With r2SCAN ΔSCF on r2SCAN+rVV10 geometries, we obtain for a surface Ru atom (bonded to 6 Al and 4 Ru, and to Ru of the adsorbate; 0.1 Å above the adsorbate-free surface's top heavy atom; Ru-Al 2.56 to 2.66 Å, Ru-Ru 2.97 to 3.07 Å, Ru-adsorbate Ru 2.35 Å) beside intact adsorbed (benzene)(1,3-cyclohexadiene)ruthenium on pristine RuAl (110) facet (coverage 1.00 per nm²) (remark: its lab check passed, but had no case like this; partly dissociated, with a bond stretched by over 18%; its calibration, in a metal, may not carry over; at best metastable, as a reacted form is lower) a core-level Ru 3d5/2 binding energy (from the Fermi level, calibrated to one measured line) of 279.08 eV.

Calculations on a Ru atom (in C7H9Ru; bonded to 5 C, and to 4 Ir of the surface) of the adsorbed product of the step Ru(EtCp)2 → Ru(EtCp)* + EtCp* on clean Ir(111) surface (coverage 0.98 per nm²) with RPBE ΔSCF on r2SCAN+rVV10 geometries (remark: its lab check passed, but had no case like this; its calibration, in a metal, may not carry over; the product may have lower forms; less sure for a transition metal in a compound) yield a core-level Ru 3d5/2 binding energy (from the Fermi level, calibrated to one measured line) of 279.67 eV.

Calculations on a Ru atom (in O3Ru; bonded to 3 O, and to Ge of the surface) of reacted RuO4 (split into O2Ru (on Ge and Si), O (on Si) and O (on Ge and Si)) on Si0.5Ge0.5(100), with OH on each dimer's Si and H on its Ge, on alternate sides of the row (coverage 0.82 per nm²) with PBEsol ΔSCF on r2SCAN+rVV10 geometries (remark: its lab check passed, but had no case like this; one random arrangement of the alloy; its calibration, in a metal, may not carry over; other products may be lower; less sure, as electrons probably drifted into a level that the hole pulls down; less sure for a transition metal in a compound) yield a core-level Ru 3d5/2 binding energy (from the vacuum level of the adsorbate-free surface, calibrated to one measured line) of 285.49 eV.

Calculations on a surface Ru atom (bonded to 9 Ru, and to N of the adsorbate; 0.1 Å above the adsorbate-free surface's top heavy atom) beside intact adsorbed Zr(NEtMe)4 on clean Ru(0001) surface (coverage 0.63 per nm²) with PBEsol ΔSCF on r2SCAN+rVV10 geometries (remark: its lab check passed, but had no case like this) yield a core-level Ru 3d5/2 binding energy (from the Fermi level, calibrated to one measured line) of 279.79 eV and a core-level Ru 3d5/2 binding-energy shift (relative to the substrate's own line) of -0.20 eV.

With PBEsol ΔSCF on r2SCAN+rVV10 geometries, we obtain for a Ru atom (bonded to 7 C, and to 3 Mo of the surface) of intact adsorbed (2,4-dimethylpentadienyl)(ethylcyclopentadienyl)ruthenium on bare Mo(110) (coverage 0.89 per nm²) (remark: its lab check passed, but had no case like this; partly dissociated, with a bond stretched by over 18%; its calibration, in a metal, may not carry over; less sure for a transition metal in a compound) a core-level Ru 3d5/2 binding energy (from the Fermi level, calibrated to one measured line) of 279.88 eV.

Calculations on a Ru atom (bonded to 10 C, and to Si of the surface) of intact adsorbed RuCp2 on bare β-Si3N4(10-10) (coverage 0.76 per nm²) with PBEsol ΔSCF on r2SCAN+rVV10 geometries (remark: its lab check passed, but had no case like this; its calibration, in a metal, may not carry over; less sure, as electrons probably drifted into a level that the hole pulls down; less sure for a transition metal in a compound) yield a core-level Ru 3d5/2 binding energy (from the vacuum level of the adsorbate-free surface, calibrated to one measured line) of 287.75 eV.

Calculations on a Ru atom (in ORu; bonded to O, and to 2 Ta of the surface) of reacted RuO4 (split into ORu (on Ta) and 3 × O (on Ta)) on clean Ta(110) surface (coverage 0.81 per nm²) with PBEsol ΔSCF on r2SCAN+rVV10 geometries (remark: its lab check passed, but had no case like this; its calibration, in a metal, may not carry over; other products may be lower; less sure for a transition metal in a compound) yield a core-level Ru 3d5/2 binding energy (from the Fermi level, calibrated to one measured line) of 279.03 eV.